Computed values

Crystal & System & Functional & Remark & Result \\
\hline
the gas-phase dissociative electron attachment e⁻ + WOCl4(PMe3) → WOCl3(PMe3)⁻ + Cl & - & ωB97M-V//ωB97X-D3(BJ) & not checked against measurements; far from the other functionals & thermochemical threshold E_th(0 K) 0.17 eV \\
H–Xe pair (neutral atoms, isolated) & lowest-lying state found, measured from the free-atom dissociation limit & scalar-relativistic Hartree-Fock & not checked against measurements & E_int at R = 2 Å 1.049 eV; E_int at R = 2.2 Å 0.658 eV; E_int at R = 2.4 Å 0.406 eV; E_int at R = 2.6 Å 0.246 eV; E_int at R = 2.8 Å 0.146 eV \\